* clean (001) surface of C54-TiSi$_2$, reaction [C6H5N]H* + Hf(NMe2)4 → [C6H5N]Hf(NMe2)3* + HNMe2 (Hf(NMe2)4 = tetrakis(dimethylamido)hafnium) at a full inhibitor layer of aniline (bound by aniline → C6H6N* + H*; 4.5 per nm²), less one molecule per cell,, 1.57 nm² slab cell, gas phase at 10 Pa: transition-state theory on rev-vdW-DF2//r2SCAN+rVV10 (remark: not checked against measurements; other bonds change too; the slab has a lower form; with estimated vibrations) log10 of the net rate per site in s⁻¹, ignoring competing reactions (150 °C) -18.6, log10 of the net rate per site in s⁻¹, ignoring competing reactions (250 °C) -16.4, log10 of the net rate per site in s⁻¹, ignoring competing reactions (350 °C) -14.8
* amorphous SiO$_2$ with 4.1 OH/nm², reaction Mo(CO)6 → Mo(CO)5* + CO at a full inhibitor layer of 2,2,6,6-tetramethyl-3,5-heptanedione (enol) (bound by Hthd + OH* → C11H19O2* + H2O; 1.4 per nm²), 1.45 nm² slab cell, gas phase at 10 Pa: transition-state theory on rev-vdW-DF2//r2SCAN+rVV10 (remark: not checked against measurements; an unconfirmed saddle; one patch of a glass that a learned potential made; the reference layer relaxed to a lower form; the separated products may be too high; the slab has a lower form; with estimated vibrations) log10 of the net rate per site in s⁻¹, ignoring competing reactions (150 °C) -18.9, log10 of the net rate per site in s⁻¹, ignoring competing reactions (250 °C) -15.4, log10 of the net rate per site in s⁻¹, ignoring competing reactions (350 °C) -13.0
* bare ruthenium(0001), reaction Mo(NtBu)2(NMe2)2 → C12H29MoN4* + H* (by C-H scission; Mo(NtBu)2(NMe2)2 = bis(tert-butylimido)bis(dimethylamido)molybdenum), 1.57 nm² slab cell, gas phase at 10 Pa: transition-state theory on r2SCAN+rVV10 (remark: this method missed its lab check on sticking probabilities; with estimated vibrations) log10 of the net rate per site in s⁻¹, ignoring competing reactions (150 °C) 4.2, log10 of the net rate per site in s⁻¹, ignoring competing reactions (250 °C) 4.1, log10 of the net rate per site in s⁻¹, ignoring competing reactions (350 °C) 4.1, log10 of the net rate per site in s⁻¹, ignoring competing reactions (450 °C) 4.0
* bare molybdenum(110), reaction MoCl5 → MoCl4* + Cl* at a full inhibitor layer of benzaldehyde (bound by benzaldehyde → C7H5O* + ½ H2; 2.0 per nm²), less one molecule per cell,, 1.54 nm² slab cell, gas phase at 10 Pa: transition-state theory on rev-vdW-DF2//r2SCAN+rVV10 (remark: not checked against measurements; an upper limit; other bonds change too; with estimated vibrations) log10 of the net rate per site in s⁻¹, ignoring competing reactions (250 °C) 4.1, log10 of the net rate per site in s⁻¹, ignoring competing reactions (400 °C) 4.1, log10 of the net rate per site in s⁻¹, ignoring competing reactions (550 °C) 4.0